Computed values

PBEsol gives Ti$_{2}$Au$_{2}$C(10-11) [No. 166] (5.2 Å thick film) a work function of 3.9 eV.
r2SCAN+SOC predicts that In substituting for Ag (In$_{Ag}$) (site 1 of 7) in NiAg$_{11}$Sn$_{4}$ [No. 25] (1 out of 22) has a density of states within about 0.4 eV of the Fermi level of 0.329 states/eV per atom.
r2SCAN predicts that Ir$_{3}$Pt [No. 139] has a density of states within about 0.4 eV of the Fermi level of 1.059 states/eV per atom.
PBEsol gives ordered In$_{0.8}$Al$_{0.2}$N [No. 119] (remark: doubtful: the gap is so narrow that the bands may be crossed or inverted) a calculated band gap of 0.1 eV.